DFT-r2SCAN predicts that Ca2AlSbO6 (R-3) has an E_f of -2.79 eV/atom.